First-principles data

Formula & System & Theory & Remark & Result \\
\hline
Ge–O scission reaction between H₃PO₄ and a water-solvated germanium silicate cluster (GeF₃-OSi(OH)₃) & extra explicit waters: 3, etchant: 1 M, mechanism: associative & LC-ωPBE-D3(BJ)/SMD//B3LYP-D4 & this method missed its lab check; in ωB97M-V/SMD it lies below a neighboring minimum, so is no barrier from that side & relative Gibbs energy of TS4 (hydrogen transfer, 25 °C, separated reactants taken as zero) -40.0 kJ/mol; free energy of the fifth transition state (hydrogen transfer) with respect to the isolated reactants at 25 °C -34.4 kJ/mol \\
attack by H₂O₂, with retention of its O–O bond, that ruptures the Ta–O bond of a TaO(OH)₂-OTaO(OH)₂ cluster representing Ta₂O₅ in aqueous medium & pathway with the entering group first bound to the metal, at 1 M etchant with 3 more explicit waters & LC-ωPBE-D3(BJ)/SMD//B3LYP-D4 & this method missed its lab check; includes the metal's uptake of water; the metal may hold too few waters; forms with a further bridge, which can be much lower, were left out & Gibbs free energy of TS4 (Ta–O cleavage and H transfer) relative to the separated reactants at 25 °C -50.7 kJ/mol; relative free energy of the product complex (PC) at 25 °C, with the sum of the isolated reactants set to zero -66.0 kJ/mol \\